HSE06 predicts that a neutral platinum vacancy in Y5Rh2Pt in Fmmm, #69 (32-atom host supercell, chemical potentials taken from the elemental phases) (remark: doubtful: it includes the strain energy of another functional's geometry) has a formation energy of 3.68 eV.
PBEsol predicts that a neutral phosphorus vacancy (site 1 of 3) in InGa6P3Sb4 in Cm, #8 (42-atom host supercell, chemical potentials taken from the elemental phases) has a formation energy of 2.55 eV.